First-principles data

Ir<sub>2</sub>In<sub>5</sub> in C2/c, no. 15
functional: r2SCAN meta-GGA
closest atom–atom distance: 2.679 angstrom

Mn<sub>2</sub>Al<sub>3</sub>Si<sub>2</sub> in Cm, no. 8
functional: DFT (PBEsol)
closest atom–atom distance: 2.355 angstrom

Ga3NPSb in Cm
functional: r2SCAN meta-GGA
closest atom–atom distance: 1.957 angstrom

CoPS in P2<sub>1</sub>/c, no. 14
functional: r2SCAN meta-GGA
closest atom–atom distance: 2.179 angstrom